Simulation summary

Al2TeS (R-3m); PET-OMat-S (machine-learned potential); Hill-averaged shear modulus G_H 24.76 GPa; Hill-averaged Young's modulus 64.36 GPa; C11 91.79 GPa; C12 39.35 GPa; C13 38.90 GPa; C33 68.63 GPa
PtPdSe2S2 (P21); LDA (remark: doubtful: it relaxed to a cell whose proportions differ from the given one's by over 8%); average volume per atom 18.9 Å³/atom